{"formula": "Cd2PtBr8", "sg": "C2/m", "xc": "r²SCAN", "electronic band gap at the r2SCAN level without SOC [eV]": 1.73}
{"formula": "Ba2ScCl7", "sg": "P21/c", "xc": "r²SCAN", "electronic band gap at the r2SCAN level without SOC [eV]": 4.02}